| crystal | space group | theory | remark | formation energy [eV atom⁻¹] |
|---|---|---|---|---|
| W5Ti3 | Im-3m, #229 | HSE06 | doubtful: it includes the strain energy of another functional's geometry | 0.08 |